Simulation summary

compound; case; theory; remark; result
gaseous nBuNH2⁺; doublet, cation of: butylamine; ωB97X-D3(BJ); -; "Hirshfeld charge of the CH₃ group 0.06 e; algebraically smallest Hirshfeld charge of an individual CH₂ moiety 0.07 e; most positive Hirshfeld charge on a single CH₂ group 0.25 e; Hirshfeld charge of the NH₂ group 0.51 e; Hirshfeld spin population on the CH₃ group 0.05; lowest Hirshfeld group spin population ρs(CH₂) 0.03"
gaseous EtPO3H2; name: ethylphosphonic acid; ωB97X-D3(BJ); -; "Hirshfeld charge of the CH₃ group 0.04 e; Hirshfeld charge of the CH₂ group 0.01 e; P partial atomic charge (Hirshfeld) 0.49 e; Hirshfeld charge on each OH group -0.05 e; charge from Hirshfeld population analysis on the O atom with no H attached -0.44 e"
gaseous MePO3H2⁺; doublet, cation of: methylphosphonic acid; ωB97X-D3(BJ); -; "Hirshfeld charge of the CH₃ group 0.21 e; P partial atomic charge (Hirshfeld) 0.62 e; Hirshfeld charge on each OH group 0.1 e; charge from Hirshfeld population analysis on the O atom with no H attached -0.04 e; Hirshfeld spin population on the CH₃ group 0.00; Hirshfeld spin on P 0.04"
gaseous EtCp⁺; triplet, cation of: ethylcyclopentadienyl radical; ωB97X-D3(BJ); a ground state's spin is unsure; "Hirshfeld charge of the CH₃ group 0.08 e; Hirshfeld charge of the CH₂ group 0.12 e; charge from Hirshfeld population analysis on the C atom with no H attached 0.09 e; algebraically smallest Hirshfeld charge of an individual CH moiety 0.17 e; most positive Hirshfeld charge on a single CH group 0.18 e; Hirshfeld spin population on the CH₃ group 0.01"
gaseous nBuSH; name: 1-butanethiol; ωB97X-D3(BJ); -; "Hirshfeld charge of the CH₃ group 0.00 e; algebraically smallest Hirshfeld charge of an individual CH₂ moiety 0.00 e; most positive Hirshfeld charge on a single CH₂ group 0.02 e; Hirshfeld charge of the SH group -0.03 e"
gaseous n-C3F7OCH3; name: heptafluoropropyl methyl ether; ωB97X-D3(BJ); -; "Hirshfeld charge of the CH₃ group 0.17 e; O partial atomic charge (Hirshfeld) -0.16 e; min. Hirshfeld charge, single C atom (no C–H bond) 0.13 e; Hirshfeld charge of the most positive C site with no H attached 0.22 e; lowest Hirshfeld partial charge on any F atom -0.09 e; most positive Hirshfeld charge on a single F atom -0.08 e"
gaseous i-C3F7OCH3⁺; doublet, cation of: heptafluoroisopropyl methyl ether; ωB97X-D3(BJ); -; "Hirshfeld charge of the CH₃ group 0.38 e; O partial atomic charge (Hirshfeld) 0.04 e; min. Hirshfeld charge, single C atom (no C–H bond) 0.15 e; Hirshfeld charge of the most positive C site with no H attached 0.27 e; lowest Hirshfeld partial charge on any F atom -0.03 e; most positive Hirshfeld charge on a single F atom -0.01 e"
gaseous MeCH=NH⁺; doublet, cation of: ethanimine; ωB97X-D3(BJ); -; "Hirshfeld charge of the CH₃ group 0.28 e; Hirshfeld charge of the CH group 0.36 e; Hirshfeld charge of the NH group 0.36 e; Hirshfeld spin population on the CH₃ group 0.07; Hirshfeld spin population on the CH group 0.13; Hirshfeld spin population on the NH group 0.80"
gaseous CF3CF2CH3; name: 1,1,1,2,2-pentafluoropropane; ωB97X-D3(BJ); -; "Hirshfeld charge of the CH₃ group 0.07 e; min. Hirshfeld charge, single C atom (no C–H bond) 0.10 e; Hirshfeld charge of the most positive C site with no H attached 0.19 e; lowest Hirshfeld partial charge on any F atom -0.08 e; most positive Hirshfeld charge on a single F atom -0.07 e"
gaseous MeCN⁺; doublet, cation of: acetonitrile; ωB97X-D3(BJ); -; "Hirshfeld charge of the CH₃ group 0.51 e; charge from Hirshfeld population analysis on the C atom with no H attached 0.35 e; N partial atomic charge (Hirshfeld) 0.14 e; Hirshfeld spin population on the CH₃ group 0.15; Hirshfeld Nα − Nβ for the C atom bearing no H 0.24; Hirshfeld spin on N 0.61"